Simulation summary

- fcc/C40 interface with Cu(111) ∥ TaSi2(0001), written bottom/top, 13:4 surface unit cells matched, mismatch strain up to 2.4%, each crystal twisted by 14° from the previous one (close-packed rows): r2SCAN + Landauer transport (remark: this method missed its lab check on sharp joins of pure metals; an idealized interface) resistance–area product (RA) 3.17 fΩ m², mean electron reflection probability for incidence from the lower Cu 81.9 %, mean reflection probability, electrons incident from upper TaSi2 45.7 %, Landauer conductance per unit area 0.2012 ×10¹⁵ S/m²
- Σ33 (554)[1-10] symmetric tilt grain boundary in bcc Mo: LAK + Landauer transport (remark: the same calculation in r2SCAN missed its lab check) resistance–area product (RA) 0.872 fΩ m², mean reflection coefficient for electrons 50.3 %, Landauer conductance per unit area 0.5765 ×10¹⁵ S/m²
- Ru(0001)/a-TiN/Ru(0001) sandwich with a roughly 10 Å melt-quenched TiN layer between hcp Ru electrodes, minimum-energy sample out of 3 small ones, bottom layer first, close-packed directions ∥: r2SCAN + Landauer transport (remark: this method missed its lab check on sharp joins of pure metals; a learned potential made the glass) resistance–area product (RA) 4.37 fΩ m², mean reflection coefficient for electrons 88.1 %, Landauer conductance per unit area 0.2017 ×10¹⁵ S/m²
- Σ3 (55-1)/(117)[1-10] asymmetric tilt grain boundary in rock-salt TiC: LAK + Landauer transport (remark: the same calculation in r2SCAN missed its lab check on pure metals' clean boundaries) resistance–area product (RA) 19.4 fΩ m², ⟨R⟩ for electrons impinging from the (55-1) grain 86.4 %, ⟨R⟩ for electrons impinging from the (117) grain 85.8 %, Landauer conductance per unit area 0.04444 ×10¹⁵ S/m²
- Σ7 (321)[-111] symmetric tilt grain boundary in rock-salt TaC: PBEsol + Landauer transport (remark: the same calculation in r2SCAN missed its lab check on pure metals' clean boundaries) resistance–area product (RA) 1.42 fΩ m², mean reflection coefficient for electrons 61.0 %, Landauer conductance per unit area 0.4288 ×10¹⁵ S/m²
- CsCl-type RhAl(110) / NaCl-type TiN(111) (7 atomic planes, N-terminated) / CsCl-type RhAl(110) junction, bottom-to-top order, 6:10:6 commensurate interface supercell (surface cells per layer), max. strain 1.7%, layer-to-layer twist of close-packed rows 19°, then 19°: LAK + Landauer transport (remark: the same calculation in r2SCAN missed its lab check on sharp joins of pure metals; an idealized interface) resistance–area product (RA) 6.14 fΩ m², mean reflection coefficient for electrons 70.6 %, Landauer conductance per unit area 0.1150 ×10¹⁵ S/m²
- fcc-Ir(111)/bcc-Mo(110) (7 ML)/fcc-Ir(111) junction, bottom-to-top order, 15:14:15 commensurate interface supercell (surface cells per layer), max. strain 1.4%, layer-to-layer twist of close-packed rows 11°, then 11°, top and bottom electrodes aligned: LAK + Landauer transport (remark: the same calculation in r2SCAN missed its lab check on sharp joins of pure metals; an idealized interface) resistance–area product (RA) 1.92 fΩ m², mean reflection coefficient for electrons 78.0 %, Landauer conductance per unit area 0.4069 ×10¹⁵ S/m²
- the CsCl-type NiAl(110) / 6.9 Cl atoms per nm² / CsCl-type NiAl(110) junction, listed from the bottom up, close-packed rows parallel: PBEsol + Landauer transport (remark: the same calculation in r2SCAN missed its lab check on sharp joins of pure metals; an idealized interface) resistance–area product (RA) 21.2 fΩ m², mean reflection coefficient for electrons 95.6 %, Landauer conductance per unit area 0.04516 ×10¹⁵ S/m²